amorphous InGaZnO4 cooled from the melt at 3 K/ps, O atom (bonded to 2 Ga and 2 Zn at 1.87 to 2.07 Å), defect-free, quenched sample 4 | r²SCAN (remark: such values missed their lab check; a learned potential made the glass) | quadrupole coupling C_Q of ¹⁷O: 2.93 MHz | field-gradient asymmetry η: 0.76
the gas-phase reaction AlMe2Cl(NH3) → AlMe2Cl + NH3 | PBE0-D3(BJ) (remark: this method missed its lab check) | bond dissociation enthalpy at 298 K: 114.7 kJ/mol | reaction entropy at 298 K and 1 bar: 143 J/(mol K)
amorphous SiO2 film surface with an areal OH density of 4.1/nm², MoCl5 adsorbed on a full inhibitor layer of HCOOH (bound by HCOOH + OH* → CHO2* + H2O; 4.1 per nm²), 1.45 nm² cell, gas at 10 Pa | transition-state theory on HSE06-D3(BJ)//r2SCAN+rVV10 (remark: not checked against measurements; one patch of a glass that a learned potential made; the slab has a lower form; with estimated vibrations) | log10 of the equilibrium fractional coverage by the intact molecule, ignoring reactions (400 °C): -6.7
a-InGaO (In:Ga = 1:5), O atom (bonded to 1 In and 2 Ga; 3.10 Å from the defect) at an O vacancy (charge 0; the missing O was bonded to 4 Ga; nearest metals Ga at 1.3 Å, Ga at 1.6 Å, Ga at 2.3 Å, Ga at 2.3 Å and Ga at 3.4 Å) | HSE06 on r2SCAN geometries (remark: such values missed their lab check; a learned potential made the glass) | quadrupole coupling C_Q of ¹⁷O: 5.67 MHz